ωB97M-V//ωB97X-D3(BJ) predicts that the gas-phase dissociation Al(CH2tBu)Cl2⁻ → Al(CH2tBu)Cl + Cl⁻ (remark: not checked against measurements) has a reaction energy for dissociation at 0 K of 2.31 eV.
ωB97M-V//ωB97X-D3(BJ) gives the gas-phase dissociation ScMe3⁻ → ScMe2⁻ + CH3 (remark: not checked against measurements) a reaction energy for dissociation at 0 K of 2.73 eV.
ωB97M-V//ωB97X-D3(BJ) gives the gas-phase dissociation SeH(tBu)⁺ → SeH + tBu⁺ (remark: not checked against measurements) a reaction energy for dissociation at 0 K of 0.61 eV.
ωB97M-V//ωB97X-D3(BJ) gives the gas-phase dissociation Zr(OiPr)4⁺ → Zr(OiPr)3 + OiPr⁺ (rearranged) (remark: not checked against measurements) a reaction energy for dissociation at 0 K of 1.90 eV.